anatase TiO2 (I41/amd), vacancy of Ti, net spin 2 μB at charge 0 and 1 μB at charge -1, in a metastable form at charge -1 by r²SCAN (remark: one charge is never the lowest (negative U); such energies were too low in their lab check) => vertical defect-to-conduction-band transition energy, initial charge -1 2.35 eV
monoclinic hafnium(IV) oxide (P2₁/c, No. 14), nickel in an interstitial position, overall spin moment 0 μB when the defect charge is 0, 1 μB when it is -1 by HISS (remark: a lower electronic state was found; one charge is never the lowest (negative U); such values missed their lab check) => vertical defect-to-conduction-band transition energy, initial charge -1 1.74 eV
indium gallium zinc oxide (P2/m, No. 10), vacancy–tungsten defect pair (Va_Zn–W_In), cation-ordered structure, In site coordinated by 6 O, average distance 2.19 Å, total magnetic moment 0 μB for q = +1 and 1 μB for q = 0 by r²SCAN (remark: one charge would lose its carrier to a band; such energies were too low in their lab check) => vertical defect-to-conduction-band transition energy, initial charge 0 0.60 eV, vertical emission energy for radiative capture of a hole by the defect in charge state 0 1.19 eV
cubic diindium trioxide, indium-site manganese, In site with 6 O ligands, mean bond length 2.18 Å, net spin moment 3 μB when the charge is +1 and 4 μB when it is 0, metastable geometry at charge 0 by HSE06 (remark: such energies were too low in their lab check) => vertical defect-to-conduction-band transition energy, initial charge 0 1.92 eV
monoclinic zirconium(IV) oxide, zirconium-site strontium, overall spin moment 1 μB when the defect charge is +1, 0 μB when it is 0 by r²SCAN (remark: the same atoms are lower as another defect; the host also self-traps holes; such energies were too low in their lab check) => E_abs for hole photoemission to the valence band from q = +1 (vertical) 1.34 eV
wurtzite BeO (P63mc), F on O's site, net spin 1 μB at charge -2 and 0 μB at charge -3, in a metastable form at charge -2 by HISS (remark: it has rearranged away from the named sites; one charge is never the lowest (negative U); such values missed their lab check) => vertical defect-to-conduction-band transition energy, initial charge -3 4.27 eV, vertical emission energy for radiative capture of a hole by the defect in charge state -3 6.58 eV
α-quartz germanium(IV) oxide, germanium-site phosphorus, overall spin moment 1 μB when the defect charge is 0, 0 μB when it is -1 by r²SCAN (remark: one charge is never the lowest (negative U); such energies were too low in their lab check) => vertical defect-to-conduction-band transition energy, initial charge -1 2.08 eV, vertical emission energy for radiative capture of a hole by the defect in charge state -1 2.13 eV
wurtzite ZnO (P63mc), Sn on Zn's site, net spin 0 μB at charge +2 and 1 μB at charge +1 by HISS (remark: such values missed their lab check) => vertical defect-to-conduction-band transition energy, initial charge +1 1.10 eV, vertical emission energy for radiative capture of a hole by the defect in charge state +1 2.36 eV
zinc blende gallium monoarsenide, tantalum in an interstitial position, overall spin moment 2 μB when the defect charge is +1, 1 μB when it is 0 by r²SCAN (remark: one charge would lose its carrier to a band; such energies were too low in their lab check) => vertical defect-to-conduction-band transition energy, initial charge 0 0.12 eV, vertical emission energy for radiative capture of a hole by the defect in charge state 0 0.84 eV
diamond-cubic germanium, indium–aluminum defect pair (In_Ge–Al_Ge), overall spin moment 1 μB when the defect charge is -1, 0 μB when it is -2 by r²SCAN (remark: the pair isn't bound at some charges; such energies were too low in their lab check) => vertical defect-to-conduction-band transition energy, initial charge -2 0.21 eV, vertical emission energy for radiative capture of a hole by the defect in charge state -2 0.24 eV, E_abs for hole photoemission to the valence band from q = -1 (vertical) 0.42 eV
zinc-blende ZnS (F-43m), vacancy of S, net spin 0 μB at charge 0 and 1 μB at charge -1 by HSE06 (remark: such energies were too low in their lab check) => vertical defect-to-conduction-band transition energy, initial charge -1 1.06 eV, vertical emission energy for radiative capture of a hole by the defect in charge state -1 2.31 eV
alpha-quartz silicon(IV) oxide, vacancy–aluminum defect pair (Va_O–Al_Si), total spin moment of 0 μB in the +1 charge state and 1 μB in the 0 charge state, with a metastable structure in the 0 charge state by HISS (remark: one charge is never the lowest (negative U); such values missed their lab check) => vertical defect-to-conduction-band transition energy, initial charge 0 4.24 eV, vertical emission energy for radiative capture of a hole by the defect in charge state 0 4.73 eV
corundum (aluminum(III) oxide), aluminum-site silicon, overall spin moment 1 μB when the defect charge is -2, 0 μB when it is -3 by HISS (remark: such values missed their lab check) => vertical defect-to-conduction-band transition energy, initial charge -3 3.69 eV, vertical emission energy for radiative capture of a hole by the defect in charge state -3 5.75 eV
zinc blende ZnSe, selenium-on-zinc antisite defect, overall spin moment 0 μB when the defect charge is 0, 1 μB when it is -1 by DD-r²SCAN (remark: a lower electronic state was found; such values missed their lab check) => vertical defect-to-conduction-band transition energy, initial charge -1 1.86 eV, vertical emission energy for radiative capture of a hole by the defect in charge state -1 0.95 eV
A-lanthanum sesquioxide, lanthanum-site tin, total spin moment of 0 μB in the -1 charge state and 1 μB in the -2 charge state, with a metastable structure in the -1 charge state by r²SCAN (remark: one charge is never the lowest (negative U); one charge would lose its carrier to a band; such energies were too low in their lab check) => vertical defect-to-conduction-band transition energy, initial charge -2 1.74 eV
zinc blende gallium monophosphide (F4̄3m, No. 216), vacant phosphorus site, overall spin moment 1 μB when the defect charge is -2, 0 μB when it is -3 by DD-r²SCAN (remark: one charge is never the lowest (negative U); the same atoms are lower as another defect; such values missed their lab check) => vertical defect-to-conduction-band transition energy, initial charge -3 0.73 eV, vertical emission energy for radiative capture of a hole by the defect in charge state -3 1.63 eV